Cl at the Cu(111)/Mo(110) coincidence interface, area per solute 1.11 nm², surface cell ratio 10:8, relative rotation 5.3°, residual Mo strain 0.3% / -1.7%
functional: r²SCAN
remark: not checked against measurements; an idealized interface, with no sites tried inside the Mo; the conductor would break within itself first
FS segregation energy on the Mo side of the fracture (reference: substitutional solute in bulk Cu, negative = bound): -4.70 eV

Si impurity in the Σ27 (115)/[1-10] symmetrical tilt grain boundary of fcc Cu, areal solute density 1/1.00 nm⁻²
functional: r²SCAN
remark: not checked against measurements
surface binding energy of the solute relative to a substitutional site in bulk Cu, negative for binding, at the most stable site on either fracture surface: -0.42 eV

Ru at the Cu(111)/W(110) coincidence interface, area per solute 1.11 nm², surface cell ratio 10:8, relative rotation 5.3°, residual W strain -0.3% / -2.3%
functional: r²SCAN
remark: not checked against measurements; an idealized interface, with no sites tried inside the W; the conductor would break within itself first
FS segregation energy on the W side of the fracture (reference: substitutional solute in bulk Cu, negative = bound): -1.00 eV

W at the Cu(111)/Ti(0001) coincidence interface, area per solute 0.66 nm², surface cell ratio 4:3, relative rotation 30°, residual Ti strain -0.6% / -0.6%
functional: r²SCAN
remark: not checked against measurements; an idealized interface, with no sites tried inside the Ti; the conductor would break within itself first
ΔE_seg^s, bulk Cu substitutional site → Cu fracture surface (negative if segregation is favored): 0.04 eV